Computed values

- amorphous In-Ga-Zn oxide (In:Ga:Zn = 2:3:1), Ga atom (with a share of the trapped electrons; neighbours O at 1.87, 1.88 and 1.95 Å; nearest metal In at 2.68 Å; 1.64 Å from the defect) at an O vacancy (charge 0; the missing O was bonded to 1 In and 2 Ga; nearest metals Ga at 1.6 Å, In at 1.7 Å, Ga at 2.2 Å, Zn at 2.9 Å and In at 3.1 Å): DFT (r2SCAN) (remark: a learned potential made the glass) Δns in the atomic sphere relative to the same atom without the defect 0.09
- zinc blende GaN with Be on 25% of the cation sites and Sn on 25% of the cation sites, stress-free, one quasi-random Ga24Be12Sn12N48 cell: r2SCAN+rVV10 (remark: not checked against measurements) cell parameter a 4.477 Å
- hexagonal La₂O₃ [P3̄m1, trigonal], N_O-N_O pair, charge -1, spin 1/2, on the O site with 6 La at a mean 2.73 Å and the O site with 4 La at a mean 2.39 Å, about Cs symmetry, nucleus: La with 6 O at 2.37 to 2.80 Å and 1 N at 2.74 Å, 2.74 Å from the atom with the most spin: DD-PBE0 on HSE06 geometries (remark: this charge is never the stable one) net unpaired spin inside the atomic Voronoi polyhedron -0.005 electrons
- step Ti(CH₃)Cl₃* + SiI₃* → Ti(CH₃)Cl₂* + SiClI₃* on the Si-terminated (021) facet of C49-TiSi₂ (axes a < c < b): harmonic transition-state theory on RPBE//rev-vdW-DF2 (remark: the surface itself rearranges; DFT didn't follow the whole path) common logarithm of the rate constant of the back reaction in s⁻¹ per site, at 300 °C and unit coverages 11.6
- the reaction SiH4* → SiH3* + H* on Si-terminated TaSi2(10-12) precovered with 7.9 Br per nm², 1.53 nm² cell: harmonic transition-state theory on rev-vdW-DF2 (remark: this method missed its lab check on clean surfaces' barriers; the layer has a lower arrangement that the search missed; the surface itself rearranges; the layer rearranges into a higher form than its reference, and a lower one may exist; may include a further rebuilding of the surface; getting through the layer probably has a higher barrier) common logarithm of the reaction probability per surface collision from the gas phase at 300 °C, layer blocking not included -11.7
- diamond cubic Si [Fd-3m], interstitial C, net spin 1 μB at charge +1 and 0 μB at charge 0: DFT (r2SCAN) (remark: such values missed their lab check) energy released on relaxing charge state +1 from the equilibrium geometry of charge state 0 to its own 0.08 eV, mean number of phonons emitted (Huang–Rhys factor) on relaxing in charge state +1 from the charge 0 geometry 2.6, effective mode energy in charge state +1, one-dimensional +1/0 configuration coordinate 32 meV, energy released on relaxing charge state 0 from the equilibrium geometry of charge state +1 to its own 0.09 eV, mean number of phonons emitted (Huang–Rhys factor) on relaxing in charge state 0 from the charge +1 geometry 2.6, effective mode energy in charge state 0, one-dimensional +1/0 configuration coordinate 34 meV
- a-InGaZnO (In:Ga:Zn = 1:1:2), In atom (bonded to 5 O; to 6 O without the defect; 2.47 Å from the defect) at an O vacancy holding one H (charge +1; as H on metal; the missing O was bonded to 1 In, 1 Ga and 2 Zn; nearest metals Ga at 1.8 Å, Zn at 2.2 Å, In at 2.5 Å, Zn at 2.9 Å and Ga at 3.2 Å): DFT (r2SCAN) (remark: not checked against measurements; a learned potential made the glass; without the cell's charged background, about 0.2 eV higher per unit of positive charge; with the core hole its sign may differ) ΔEB(In 1s, initial state) with respect to the pristine-film In average 0.48 eV, ΔEB(In 1s, initial state) with respect to the same site in the defect-free cell 0.52 eV
- a-InGaZnO (In:Ga:Zn = 2:1:2), O atom (bonded to 1 In and 2 Zn; 2.90 Å from the defect) at interstitial H (charge -1; as a hydroxyl; nearest metals In at 2.7 Å, Zn at 2.7 Å, Zn at 2.7 Å, Ga at 2.9 Å and Zn at 3.0 Å): LAK on r2SCAN geometries (remark: such values missed their lab check; a learned potential made the glass; metals trap two of the electrons, and in HSE06 such forms are almost never as stable as charge +1; includes a lasting rearrangement of the glass) nuclear quadrupole coupling constant C_Q of ¹⁷O 5.30 MHz
- amorphous Al₂O₃ on an amorphous InGaZn₄O₇ substrate, O atom (bonded to 3 Al at 1.72 to 1.88 Å and 1 Zn at 2.08 Å; 2.4 Å from the defect's centre; 2.0 Å into the amorphous Al2O3 from the interface) at an O vacancy (charge +2; 0.1 Å into the amorphous Al2O3 from the interface) in a stack: HSE06 ΔSCF (remark: atoms' shifts narrowly missed their lab check; one small model of the interface; includes a wider rearrangement of the stack) O 1s BE shift (reference: mean peak position inside the amorphous Al₂O₃, defect absent) 0.87 eV
- aqueous Si-N scission with OH⁻ as the etching species (SiF₃-NHCH₃ cluster for SiCN), 3 further explicit waters, etchant at 1 mol/L, associative path: ωB97M-V/SMD//B3LYP-D4 (remark: this method missed its lab check) complexation free energy at 25 °C (reactant complex minus separated reactants) 37.0 kJ/mol, G(TS1) − G(separated reactants) for Si–O formation at 25 °C 37.5 kJ/mol, ΔG of the first intermediate (adduct) vs. separated reactants at 25 °C 15.7 kJ/mol, G(INT2, adduct) − G(separated reactants) at 25 °C -68.0 kJ/mol, ΔG(separated reactants → TS3) at 25 °C with 3 H transfers in TS3 -27.5 kJ/mol, G_rel of the 3rd intermediate (adduct, T = 25 °C, zero at isolated reactants) -74.7 kJ/mol
- aqueous-phase rupture of the Ge–Si linkage in GeH(SiH₃)(OH)-SiH₃, a cluster mimicking SiGe, by OH⁻ in the presence of N(CH₃)₄⁺, 3 further explicit waters, etchant at 1 mol/L, its parts already together, direct path with no adduct: B3LYP-D4/C-PCM (remark: this method missed its lab check; ωB97M-V's barriers for Ge and SiGe are far above those from measured etch rates) G(top) − G(bottom) at 25 °C for the two points that set the ωB97M-V barrier 86.6 kJ/mol
- [Cr(C₂H₇NO)(C₂H₈NO)(OH)(H₂O)₂]3+ in water, octahedral, quartet, ligand bound by 2 alcohol OH and 1 amine N, protonated at amine N and coordinated alcohol O ×2; ligand, in any protonation state: ethanolamine: ωB97M-V/SMD//B3LYP-D4 with no outer waters highest occupied MO energy -10.563 eV, LUMO energy level (E_LUMO, potentially a diffuse state) 0.143 eV, solvation free energy (continuum model) -1705.4 kJ/mol, dipole moment about the center of mass 6.74 D